Calculated properties

Task: estimate the rev-vdW-DF2 result for the band of the symmetric N-C stretch of CH3 bonded to N (3 modes per cell) at the reacting site after the step O-H* + Hf(NMe2)4 → O-Hf(NMe2)3* + HNMe2 on 4H-SiC(0001), with one OH on each top Si atom (1.0 nm² cell) (remark: an idealized termination; the product may have lower forms).
Answer: intensity-weighted band center in the harmonic approximation 933 cm^-1